Calculations on AuCu3-type ScIn3 (space group Pm-3m) with DFT-PBEsol yield a formation enthalpy of -0.37 eV atom⁻¹.
Calculations on SnSiO4 (space group F-43m, No. 216) with DFT-PBE yield a compression modulus of 97 GPa.